Computed values

Mn in place of Ti paired with a vacancy of O at the head-to-tail 90° domain wall on (101) in tetragonal PbTiO3, charge 0, defect at (0.5, 0.5, 0.5) and (0.5, 0.5, 1) of the non-polar parent's cell, one defect per 89 Å² of wall; r²SCAN+rVV10; shortest bond length of Mn at its most favourable position at the domain wall: 2.03 Å; QB(Mn), lowest-energy site at the wall: 1.50 e; magnetic moment of Mn (at its best place at the wall): 4.36 μB; distance from Mn to its nearest bonded neighbor in the preferred domain: 2.03 Å; Bader charge on Mn in the energetically favoured domain: 1.50 e; magnetic moment of Mn (in its preferred domain): 4.37 μB